Calculated properties

* gas-phase silyl group transfer between HfF$_{4}$ and SiHCl$_{3}$ producing Hf(SiCl$_{3}$)F$_{3}$ and HF: PBE0-D3(BJ)//ωB97X-D3(BJ) (remark: not checked against measurements; an atom bridges the metal and another atom in the product) 298 K reaction enthalpy 205.0 kJ mol⁻¹
* oxidative addition reaction Mo(CH$_{2}$CHCHCH$_{2}$)$_{2}$ + Si$_{2}$H$_{6}$ → Mo(CH$_{2}$CHCHCH$_{2}$)$_{2}$(SiH$_{3}$)$_{2}$ in the gas phase: PW6B95-D3(BJ)//ωB97X-D3(BJ) (remark: the same calculation in ωB97M-V missed its lab check on transition metals' reaction enthalpies; a species has a lower, rearranged form; the bond is only partly broken in the product) 298 K reaction enthalpy -167.1 kJ mol⁻¹
* homogeneous gas reaction of Pt(CH$_{3}$)$_{2}$(CO)$_{2}$ with N$_{2}$O yielding PtO(CH$_{3}$)$_{2}$(CO)$_{2}$ and N$_{2}$ by transfer of an oxygen atom: PW6B95-D3(BJ)//ωB97X-D3(BJ) (remark: the same calculation in ωB97M-V missed its lab check on transition metals' reaction enthalpies; a species has a lower, rearranged form) 298 K reaction enthalpy 74.4 kJ mol⁻¹
* protonolysis reaction BCl$_{3}$(g) + HBr(g) → BBrCl$_{2}$(g) + HCl(g): CCSD(T)//ωB97X-D3(BJ) 298 K reaction enthalpy 9.0 kJ mol⁻¹
* gas-phase abstraction MoH2(EtCp)2 + O → MoH(EtCp)2 + OH: r2SCAN-D4//ωB97X-D3(BJ) (remark: the same calculation in ωB97M-V missed its lab check on transition metals' reaction enthalpies) 298 K reaction enthalpy -155.4 kJ mol⁻¹
* the gas-phase reaction Si(CH3)2(N(CH3)2)2 + Si(OH)3(Si(OH)3) → Si(CH3)2(N(CH3)2)(Si(OH)3) + Si(OH)3(N(CH3)2), second reactant: a molecular model of an oxygen vacancy, which is an Si-Si bond; surface modeled: silica: PBE0-D3(BJ)//ωB97X-D3(BJ) (remark: not checked against measurements) 298 K reaction enthalpy -7.7 kJ mol⁻¹
* the gas-phase abstraction MoO2Br2 + GeH3 → MoO2Br + GeH3Br: PBE0-D3(BJ)//ωB97X-D3(BJ) (remark: the same calculation in ωB97M-V missed its lab check on transition metals' reaction enthalpies) 298 K reaction enthalpy 3.3 kJ mol⁻¹
* gas-phase reaction of the precursor Ir(hfac)(CO)$_{2}$ with the co-reactant NH$_{3}$, giving IrH(hfac)(NH$_{2}$)(CO)$_{2}$ by oxidative addition, hfac: hexafluoroacetylacetonate: PW6B95-D3(BJ)//ωB97X-D3(BJ) (remark: the same calculation in ωB97M-V missed its lab check on transition metals' reaction enthalpies) 298 K reaction enthalpy 58.4 kJ mol⁻¹